Simulation summary

PBE gives Si5CGe4 (R3m, #160) ((0001) biaxial strain, ε = +3%) a N(E) within ~0.2 eV of E_F of 0.074 states/eV per atom, an E_strained − E_unstrained of 19.57 meV per atom and a mean in-plane normal stress in the tension-positive convention of 5.047 GPa.
PBE+D3(BJ) gives Al2SeS (P-6m2, #187) a calculated density of 2.993 g/cm^3, a mean nearest-neighbor separation of 2.382 Å, a lattice parameter a of 3.636 Å and an average nearest-neighbor distance at the 4-coordinate Al site of 2.428 Å.
PBEsol gives LaTaO4 (P-4m2) a theoretical VBM–CBM gap of 1.9 eV.
optB88-vdW predicts that TiAg4S4 (I-42m, #121) (remark: doubtful: it includes the strain energy of another functional's geometry) has an E_form of -0.6 eV atom⁻¹.